Calculated properties

Calculations on a (001)-oriented tetragonal Ca1 Ir4 Si2 surface (P4_2/mnm) (thickness t = 9.6 Å) with MS-B86bl (remark: doubtful: it includes the strain energy of another functional's geometry) yield a surface energy per unit area of 2.30 J/m^2.
With MACE-MPA-0 (machine-learned potential), we obtain for a (001)-oriented tetragonal Ge2 Ni1 Pd2 V1 surface (P-4m2) (thickness t = 13.3 Å) a surface energy per unit area of 0.87 J/m^2.
Calculations on the (100) surface of Ir2Co (C2/m) (9.3 Å film) with DFT (r2SCAN) yield a surface energy per unit area of 2.95 J/m^2.
Calculations on the (110) surface of Al2SiS (I-42d) (15.7 Å film) with DFT (LDA) (remark: doubtful: it includes the strain energy of another functional's geometry) yield a surface energy per unit area of 0.88 J/m^2.
Calculations on a (100)-oriented monoclinic Al1 N5 Sc2 Y2 surface (C2/m) (thickness t = 4.7 Å) with DFT (r2SCAN) yield a surface energy per unit area of 3.13 J/m^2.
With hybrid DFT (HSE06), we obtain for a (100)-oriented orthorhombic disilver selenide surface (Pnma) (thickness t = 10.5 Å) (remark: doubtful: it includes the strain energy of another functional's geometry) a surface energy per unit area of 0.25 J/m^2.
Calculations on a (010)-oriented orthorhombic ordered Hf0.5Zr0.5Ge surface (Pmc2_1) (thickness t = 10.7 Å) with HISS (remark: doubtful: it includes the strain energy of another functional's geometry) yield a surface energy per unit area of 2.36 J/m^2.
With DFT (r2SCAN), we obtain for a (110)-oriented monoclinic Mo8 Nb1 W2 surface (C2/m) (thickness t = 8.3 Å) a surface energy per unit area of 3.41 J/m^2.
Calculations on the (110) surface of AgSn (I4/m) (22.5 Å film) with DFT (r2SCAN) yield a surface energy per unit area of 0.41 J/m^2.
With r²SCAN+SOC, we obtain for a (110)-oriented tetragonal Al3 Ru2 Zn1 surface (P4/mmm) (thickness t = 8.8 Å) a surface energy per unit area of 1.74 J/m^2.
Calculations on the (11-20) surface of SrCaAu2Zn2 (P-3m1) (9.0 Å film) with HSE12s (remark: doubtful: it includes the strain energy of another functional's geometry) yield a surface energy per unit area of 0.76 J/m^2.
Calculations on a (100)-oriented tetragonal gallium monoarsenide surface (P4_2/mnm) (thickness t = 17.3 Å) with hybrid DFT (HSE06) yield a surface energy per unit area of 0.43 J/m^2. As measured, GaAs (zinc-blende, F-43m) has a surface energy of 0.86 J/m² ((110) face).
With PET-OMAD-S+D3(BJ) (machine-learned potential), we obtain for the (10-11) surface of Na4BaAs2 (R-3m) (12.8 Å film) a surface energy per unit area of 0.69 J/m^2.
Calculations on a (001)-oriented tetragonal ordered Zr0.5Ti0.5N surface (I4_1/amd) (thickness t = 4.4 Å) with DFT (r2SCAN) yield a surface energy per unit area of 1.54 J/m^2.
With PET-OMat-S (machine-learned potential), we obtain for the (110) surface of ScNi2Ga (Fm-3m) (4.2 Å film) a surface energy per unit area of 1.14 J/m^2.
With DFT-PBEsol, we obtain for the (100) surface of CeIrGe3 (I4mm) (4.4 Å film) a surface energy per unit area of 1.17 J/m^2.
Calculations on a (110)-oriented tetragonal Cr4 Ni1 V5 surface (P4/mmm) (thickness t = 8.2 Å) with DFT (r2SCAN) yield a surface energy per unit area of 2.98 J/m^2.
Calculations on a (10-10)-oriented trigonal Au1 Cu2 Sn3 surface (P-3m1) (thickness t = 3.6 Å) with HSE12s (remark: doubtful: it includes the strain energy of another functional's geometry) yield a surface energy per unit area of 0.59 J/m^2.
With DFT (r2SCAN), we obtain for a (010)-oriented orthorhombic Au2 Cu1 surface (Pnma) (thickness t = 8.0 Å) (remark: doubtful: it includes the strain energy of another functional's geometry) a surface energy per unit area of 1.15 J/m^2.
With DFT-PBEsol, we obtain for a (110)-oriented tetragonal ordered Sr0.5Ca1.5Zn surface (P4/mmm) (thickness t = 10.5 Å) a surface energy per unit area of 0.58 J/m^2.
With PET-OMat-S (machine-learned potential), we obtain for the (101) surface of K2MnCl4Br2 (I4/mmm) (22.6 Å film) a surface energy per unit area of 0.03 J/m^2.
With HISS, we obtain for a (10-10)-oriented hexagonal Cu1 Ge1 Sc1 surface (P-62m) (thickness t = 22.3 Å) (remark: doubtful: it includes the strain energy of another functional's geometry) a surface energy per unit area of 1.82 J/m^2.
Calculations on the (101) surface of Li4IrO4 (I4/m) (9.8 Å film) with DFT-PBEsol (remark: not the ground state; doubtful: two programs disagree under PBEsol) yield a surface energy per unit area of 0.52 J/m^2.
With DFT (r2SCAN), we obtain for the (110) surface of Sc4HfRu (P4/mmm) (4.5 Å film) a surface energy per unit area of 1.38 J/m^2.
Calculations on a (001)-oriented monoclinic F8 Zn2 Zr1 surface (C2/m) (thickness t = 12.8 Å) with optB86b-vdW (remark: doubtful: it includes the strain energy of another functional's geometry) yield a surface energy per unit area of 0.26 J/m^2.
Calculations on a (100)-oriented tetragonal Ag1 Cu1 Hg1 S4 Si1 surface (I-4) (thickness t = 5.5 Å) with r²SCAN+D3(BJ)-ATM yield a surface energy per unit area of 0.68 J/m^2.
Calculations on the (100) surface of Ta4FeCo (I422) (6.0 Å film) with DFT (r2SCAN) yield a surface energy per unit area of 3.13 J/m^2.
With DFT-PBEsol, we obtain for a (100)-oriented orthorhombic iridium(IV) fluoride surface (Fdd2) (thickness t = 7.0 Å) a surface energy per unit area of 0.63 J/m^2.
Calculations on a (11-20)-oriented trigonal C1 N1 P2 Ti4 surface (P-3m1) (thickness t = 7.8 Å) with DFT (r2SCAN) yield a surface energy per unit area of 2.20 J/m^2.
With r²SCAN+SOC, we obtain for a (110)-oriented cubic Au1 Cu1 surface (Pm-3m) (thickness t = 6.5 Å) a surface energy per unit area of 1.19 J/m^2.
With hybrid DFT (HSE06), we obtain for the (100) surface of HfZrBi (Pnma) (11.2 Å film) (remark: doubtful: it includes the strain energy of another functional's geometry) a surface energy per unit area of 1.76 J/m^2.
Calculations on a (100)-oriented tetragonal Bi1 Hf2 Sb1 Ti2 surface (I4mm) (thickness t = 5.9 Å) with HISS (remark: doubtful: it includes the strain energy of another functional's geometry) yield a surface energy per unit area of 1.77 J/m^2.